DFT results

We ran LDA on perovskite-type SrZrO3 in which zinc replaces 1 of the strontium atoms in 8 formula units (stress-free, space group Pm, pseudocubic axes a ≤ b ≤ c) (remark: the same calculation in r2SCAN+rVV10 missed its lab check) and found that its soft-mode frequency along a is 101 cm-1, its soft-mode frequency along b is 201 cm-1, its soft-mode frequency along c is 206 cm-1, its soft-mode share of the ionic permittivity along a is 0.11, its soft-mode share of the ionic permittivity along b is 0.12 and its soft-mode share of the ionic permittivity along c is 0.15.
When perovskite-type CaTiO3 in which 1 Ca are replaced by Bi and 1 Ca by K, per 8 formula units (lowest arrangement found, stress-free, space group Pm, pseudocubic axes a ≤ b ≤ c) is calculated with PBEsol (remark: the same calculation in r2SCAN+rVV10 missed its lab check; the perovskite cell's tilts and polarity may come from its cation order; functionals give different space groups; the cell is polar, so this may be a frozen ferroelectric's response), the soft-mode frequency along a is 44 cm-1, the soft-mode frequency along b is 52 cm-1, the soft-mode frequency along c is 52 cm-1, the soft-mode share of the ionic permittivity along a is 0.30, the soft-mode share of the ionic permittivity along b is 0.76 and the soft-mode share of the ionic permittivity along c is 0.11.
We ran LDA on perovskite BaTiO3 with 2 Ba replaced by La and 2 Ti by Ga in a supercell of 8 formula units (one quasi-random cell, stress-free, space group Cm, pseudocubic axes a ≤ b ≤ c) (remark: the same calculation in r2SCAN+rVV10 missed its lab check; the cell is polar, so this may be a frozen ferroelectric's response) and found that its soft-mode frequency along a is 58 cm-1, its soft-mode frequency along b is 99 cm-1, its soft-mode frequency along c is 99 cm-1, its soft-mode share of the ionic permittivity along a is 0.79, its soft-mode share of the ionic permittivity along b is 0.11 and its soft-mode share of the ionic permittivity along c is 0.11.
We ran LDA on perovskite-type SrZrO3 in which 1 Sr are replaced by Bi and 1 Sr by K, per 8 formula units (lowest arrangement found, stress-free, space group Pm, pseudocubic axes a ≤ b ≤ c) (remark: the same calculation in r2SCAN+rVV10 missed its lab check; functionals give different space groups; the cell is polar, so this may be a frozen ferroelectric's response) and found that its soft-mode frequency along a is 42 cm-1, its soft-mode frequency along b is 55 cm-1, its soft-mode frequency along c is 61 cm-1, its soft-mode share of the ionic permittivity along a is 0.30, its soft-mode share of the ionic permittivity along b is 0.22 and its soft-mode share of the ionic permittivity along c is 0.14.
When perovskite BaTiO3 ((001) film clamped to the lattice of LaNiO3, space group P4mm, pseudocubic axes a ≤ b) is calculated with r2SCAN+rVV10 (remark: this method missed its lab check; the cell is polar, so this may be a frozen ferroelectric's response; r2SCAN+rVV10 missed a lab check of how strain shifts anatase's soft mode), the soft-mode frequency along a is 228 cm-1, the soft-mode frequency along b is 228 cm-1, the soft-mode frequency along c is 167 cm-1, the soft-mode share of the ionic permittivity along a is 0.78, the soft-mode share of the ionic permittivity along b is 0.78 and the soft-mode share of the ionic permittivity along c is 0.65.
We ran r2SCAN+rVV10 on perovskite BaTiO3 with 2 Pb for Ba in 8 formula units (one quasi-random cell, stress-free, space group Cm, pseudocubic axes a ≤ b ≤ c) (remark: this method missed its lab check; the cell is polar, so this may be a frozen ferroelectric's response) and found that its soft-mode frequency along a is 56 cm-1, its soft-mode frequency along b is 56 cm-1, its soft-mode frequency along c is 56 cm-1, its soft-mode share of the ionic permittivity along a is 0.11, its soft-mode share of the ionic permittivity along b is 0.11 and its soft-mode share of the ionic permittivity along c is 0.34.
We ran r2SCAN+rVV10 on Zn/F co-substituted anatase TiO2 with 1 Zn on the Ti sublattice and 2 F on the O sublattice per 16 f.u. (lowest arrangement found, stress-free, space group P-4m2, the ideal anatase cell's axes a ≤ b) (remark: this method missed its lab check) and found that its soft-mode frequency along a is 242 cm-1, its soft-mode frequency along b is 242 cm-1, its soft-mode frequency along c is 336 cm-1, its soft-mode share of the ionic permittivity along a is 0.45, its soft-mode share of the ionic permittivity along b is 0.45 and its soft-mode share of the ionic permittivity along c is 0.62.
When perovskite BaZrO3 with 1 Sc for Zr and 1 Nb for Zr in 8 formula units (lowest arrangement found, stress-free, space group C2/m, pseudocubic axes a ≤ b ≤ c) is calculated with LDA (remark: the same calculation in r2SCAN+rVV10 missed its lab check), the soft-mode frequency along a is 115 cm-1, the soft-mode frequency along b is 106 cm-1, the soft-mode frequency along c is 106 cm-1, the soft-mode share of the ionic permittivity along a is 0.36, the soft-mode share of the ionic permittivity along b is 0.30 and the soft-mode share of the ionic permittivity along c is 0.30.
When anatase TiO2 co-doped with 1 Lu and 1 Ta on Ti sites per 16 formula units (lowest arrangement found, stress-free, space group Pm, the ideal anatase cell's axes a ≤ b) is calculated with LDA (remark: the same calculation in r2SCAN+rVV10 missed its lab check), the soft-mode frequency along a is 28 cm-1, the soft-mode frequency along b is 99 cm-1, the soft-mode frequency along c is 314 cm-1, the soft-mode share of the ionic permittivity along a is 0.62, the soft-mode share of the ionic permittivity along b is 0.16 and the soft-mode share of the ionic permittivity along c is 0.16.
We ran r2SCAN+rVV10 on perovskite SrZrO3 with 1 Zr replaced by Zn and 2 Sr by La in a supercell of 8 formula units (lowest arrangement found, stress-free, space group P1, pseudocubic axes a ≤ b ≤ c) (remark: this method missed its lab check; the cell is polar, so this may be a frozen ferroelectric's response) and found that its soft-mode frequency along a is 123 cm-1, its soft-mode frequency along b is 237 cm-1, its soft-mode frequency along c is 208 cm-1, its soft-mode share of the ionic permittivity along a is 0.12, its soft-mode share of the ionic permittivity along b is 0.09 and its soft-mode share of the ionic permittivity along c is 0.11.
When perovskite CaTiO3 with 4 Ca replaced by La and 4 Ti by Sc in a supercell of 8 formula units (one quasi-random cell, stress-free, space group P1, pseudocubic axes a ≤ b ≤ c) is calculated with LDA (remark: the same calculation in r2SCAN+rVV10 missed its lab check; the perovskite cell's tilts and polarity may come from its cation order; the cell is polar, so this may be a frozen ferroelectric's response), the soft-mode frequency along a is 59 cm-1, the soft-mode frequency along b is 157 cm-1, the soft-mode frequency along c is 59 cm-1, the soft-mode share of the ionic permittivity along a is 0.61, the soft-mode share of the ionic permittivity along b is 0.10 and the soft-mode share of the ionic permittivity along c is 0.22.
We ran PBEsol on MgO (rock salt) with 2 of Mg substituted by Zr plus 2 Mg-site vacancies in 16 formula units (lowest arrangement found, stress-free, space group C2/m, pseudocubic axes a ≤ b ≤ c) (remark: the same calculation in r2SCAN+rVV10 missed its lab check) and found that its soft-mode frequency along a is 367 cm-1, its soft-mode frequency along b is 229 cm-1, its soft-mode frequency along c is 229 cm-1, its soft-mode share of the ionic permittivity along a is 0.15, its soft-mode share of the ionic permittivity along b is 0.23 and its soft-mode share of the ionic permittivity along c is 0.23.